DFT results

| formula | symmetry | method | remark | E − E(R3 ordering) [meV per atom] |
|---|---|---|---|---|
| GaAl$_3$O$_6$ | R32 | r²SCAN | doubtful: it includes the strain energy of another functional's geometry | 1.351 |